Calculated properties

* Hf4Ni4BiSb3 (Fmm2): HSE06+D3(BJ) (remark: doubtful: it includes the strain energy of another functional's geometry) mixing enthalpy with respect to Pmma HfNiBi and Pmma HfNiSb -1.063 meV/atom
* Hf4Ni4Bi3Sb (Fmm2, No. 42): HSE06+D3(BJ) (remark: doubtful: it includes the strain energy of another functional's geometry) mixing enthalpy with respect to Pmma HfNiBi and Pmma HfNiSb -0.952 meV/atom